TeP2 (P63/mmc), on the lattice of WP2 by PET-OMAD-S (machine-learned potential) -> minimum optical phonon frequency ω_min at the Γ point (imaginary modes negative) -114.3 cm^-1